Within r²SCAN+rVV10, the (11-20) surface of Sn3GeTe4 (R3m) (ending in half a plane of Sn2Te2 over SnGeTe2) is found to have a mean tensile surface stress (τ_11 + τ_22)/2 of 0.1 N/m.
The random-alloy phase of V0.25Ge0.75O2 (P4_2/mnm) was studied in hybrid DFT (HSE06), where its calculated E_g equals 2.8 eV.
Within r²SCAN with HSE06 band edges, the Mg_Ga defect in CaGaO(BO3) (Ccc2) (in the growth limit that most favours this defect) (remark: further charges may be stable) is found to have a defect formation energy with E_F halfway between the VBM and CBM of 1.31 eV.
Within DFT (r2SCAN), the alpha-Zn3(PO4)2 (11-2) surface (Zn termination above ZnO2) is found to have an E_SS − E_V (filled surface states) of 0.47 eV and a mean tensile surface stress (τ_11 + τ_22)/2 of -0.2 N/m.